| Crystal | Symmetry | Case | Method | Remark | Result |
|---|---|---|---|---|---|
| 4H-SiC | P63mc | N on C's site next to interstitial H, on the quasi-cubic site of C, net spin 1 μB at charge +1 and 0 μB at charge 0 | DD-r2SCAN | one charge is never the lowest (negative U) | E(0/+) - E_VBM 0.58 eV; E_CBM - E(0/+) 2.92 eV |
| bare (100) face of TiN | - | reaction MoOCl4 → MoOCl3* + Cl* at a full inhibitor layer of bis(dimethylamino)dimethylsilane (bound by SiMe2(NMe2)2 → SiC4H12N* + C2H6N*; 1.1 per nm²), A = 1.78 nm² per cell | rev-vdW-DF2//r2SCAN+rVV10 | not checked against measurements | apparent barrier (transition state vs. separated reactants) -3.85 eV; activation energy from the adsorbed state 0.87 eV; shift of the transition-state energy by the inhibitor, inhibited less uninhibited surface, each at its best site 0.62 eV; ΔE, separated reactants → adsorbed products -3.87 eV |
| single-atom Re on a suspended graphene sheet with a 4O-substituted divacancy rim | - | - | HSE06+rVV10 on r2SCAN+rVV10 geometries | the same calculation in r2SCAN+rVV10 missed its lab check; a lower state that displaces an atom of the sheet isn't counted | energy relative to an adatom on the pristine sheet at its deepest site -2.21 eV |
| Mo(110), with half a layer of O in threefold hollows (2×1) | - | Cl atom (bonded to 3 Mo of the surface) of adsorbed atomic Cl, coverage 0.89 per nm² | PBEsol ΔSCF on r2SCAN+rVV10 geometries | - | chlorine 2p3/2 electron binding energy below the Fermi level after calibration against a single experimental peak 199.00 eV |
| hydroxylated monoclinic ZrO2(-111) with 4.5 bridging OH nm⁻² | - | reaction O-H* + HfCp(OMe)3 → O-Hf(OMe)3* + CpH (HfCp(OMe)3 = (cyclopentadienyl)trimethoxohafnium), A = 1.33 nm² per cell | rev-vdW-DF2//r2SCAN+rVV10 | r2SCAN+rVV10 missed its lab check on barriers; includes a rearrangement of the surface | activation energy from the adsorbed state 0.73 eV |
| magnesium-doped tetragonal HfO2 (space group P42/nmc) with Mg on 6.25% of its cation sites and compensating vacancies on 3.12% of its O sites | - | 0 GPa, Hf30Mg2O62 quasirandom supercell, single configuration | r2SCAN+rVV10 | not checked against measurements; the tetragonal cell is distorted, and is tetragonal only on average | Hill-averaged bulk modulus 187 GPa; G_VRH 78 GPa |
| third transition state in the aqueous cleavage of the Si-N bond of Si(OSi(OH)3)(OH)2-NHSiH3 (a cluster model of nitride with silica on it) by OH⁻ | - | 3 further explicit waters, etchant at 1 mol/L, associative path; at this point: Si-N breaks | B3LYP-D4/C-PCM | - | r(Si–N_leaving) 2.351 Å; modulus of the imaginary frequency ω_i 148 cm⁻¹ |
| the aqueous oxidation of the Ge-H bond of GeH(GeH3)2-H (a cluster model of germanium) by H2O2 with H3O⁺ | - | 3 further explicit waters, etchant at 1 mol/L, its parts already together, one-step oxidation | ωB97M-V/SMD//B3LYP-D4 | this method missed its lab check | ΔG of the reactant complex vs. separated reactants (25 °C) 22.2 kJ mol⁻¹; Gibbs energy of the transition state relative to the separated reactants (Ge-O forms, H-O forms, Ge-H breaks, O-O breaks and H transfer, 25 °C) 123.7 kJ/mol; ΔG of the product complex vs. separated reactants (25 °C) -355.7 kJ mol⁻¹ |
| alpha-quartz silicon(IV) oxide | P3221, no. 154 | complex of an aluminum dopant on a silicon site and interstitial hydrogen, charge +1, spin 1/2, about C1 symmetry, nucleus: Si with 4 O at 1.60 to 1.61 Å, 3.66 Å from the atom with the most spin | r2SCAN on HSE06 geometries | HSE06, which gave the structure, may spread the hole too far; the isotropic part lacks core polarization | isotropic hyperfine interaction with the ²⁹Si nucleus 11.4 MHz; silicon-29 dipolar hyperfine coupling constant (A∥ − A_iso)/2 -0.38 MHz |
| HfO2(-111) (monoclinic, fluorinated surface, 18.3 F/nm²) | - | ligand transfer F* + SiCl3(CH3) → Cl* + SiFCl2(CH3), which hands Cl to a top Hf atom (originally bonded to 5 F and 3 O), surface area of 1.31 nm² per cell | transition-state theory on ωB97M-V//r2SCAN+rVV10 | r2SCAN+rVV10 missed its lab check on barriers; the products lie above the transition state; the starting site has a lower form; the surface is metastable, as it has a lower form | log10 of the rate per vacant site in s⁻¹ for barrier crossing from the gas phase, 1 Torr and 150 °C -6.8; log10 of the rate per vacant site in s⁻¹ for barrier crossing from the gas phase, 1 Torr and 250 °C -5.5; log10 of the rate per vacant site in s⁻¹ for barrier crossing from the gas phase, 1 Torr and 350 °C -4.7; log10 of the surface reaction rate constant in s⁻¹ at 150 °C, from the adsorbed state -1.1; log10 of the surface reaction rate constant in s⁻¹ at 250 °C, from the adsorbed state 1.2; log10 of the surface reaction rate constant in s⁻¹ at 350 °C, from the adsorbed state 2.8 |
| clean W(110) surface | - | reaction [C2H3O2]* + HfCl4 → Cl* + [C2H3O2]HfCl3* at a full inhibitor layer of acetic acid (bound by AcOH → C2H3O2* + ½ H2; 7.4 per nm²), cell footprint 1.48 nm², gas pressure set to 10 Pa | transition-state theory on rev-vdW-DF2//r2SCAN+rVV10 | not checked against measurements; an unconfirmed saddle; with estimated vibrations | log k (base 10, k in s⁻¹) for the surface reaction from the adsorbed state at 250 °C -15.8 |
| amorphous indium gallium zinc oxide with an atomic ratio of In:Ga:Zn = 1:3:2 | - | O atom (bonded to 2 In and 1 Zn; 2.86 Å from the defect) at interstitial H (charge +1; as a hydroxyl; nearest metals Ga at 2.4 Å, Zn at 2.5 Å, Ga at 2.9 Å, In at 3.0 Å and In at 3.0 Å) | LAK on r2SCAN geometries | such values missed their lab check; a learned potential made the glass | nuclear quadrupole coupling constant C_Q of ¹⁷O 5.83 MHz |
| monoclinic gallium sesquioxide | - | complex of a beryllium dopant on a gallium site and a zinc dopant on a gallium site, charge state -1, on 4-fold and 6-fold coordinated Ga sites, C1 symmetry | PBEsol at r2SCAN's lattice | - | average distance between the defect Be atom and 2 neighboring O atoms 1.653 Å |
| Cl replacing Ni at a (110) twin boundary in NiSi (MnP-type) | - | solute coverage 2.94 atoms/nm² | PBEsol + Landauer transport | the same calculation in r2SCAN missed its lab check on pure metals' clean boundaries; the solute changed the boundary's structure | ΔRA relative to the clean boundary 0.76 fΩ m²; specific resistance (resistance × area) 1.90 fΩ m²; average probability of electron reflection 54.0 %; Landauer conductance per unit area 0.2836 ×10¹⁵ S/m² |
| bare Ru(0001) | - | H2O adsorbed on a full inhibitor layer of benzaldehyde (bound by benzaldehyde → C7H5O* + ½ H2; 2.5 per nm²), 1.57 nm² cell | r2SCAN+rVV10 | this method missed its lab check on layers' densities and losses; includes a rearrangement of the surface | molecular adsorption energy, E(surface + molecule) − E(surface) − E(molecule) -0.74 eV |
| SiHI3(a) → SiHI2(a) + I(a) on the Si-terminated (111) face of NiSi2 | - | - | harmonic transition-state theory on r2SCAN+rVV10//rev-vdW-DF2 | the same calculation in rev-vdW-DF2 missed its lab check on barriers; the saddle is mainly another motion than the bond's breaking | base-10 logarithm of the forward reaction rate constant in s⁻¹ at 200 °C 8.9; base-10 logarithm of the forward reaction rate constant in s⁻¹ at 300 °C 9.6; base-10 logarithm of the forward reaction rate constant in s⁻¹ at 400 °C 10.1; log10 of the reverse rate constant in s⁻¹ at 300 °C, per site at unit coverages -2.0; log10 of the reactive sticking coefficient at 300 °C -2.2 |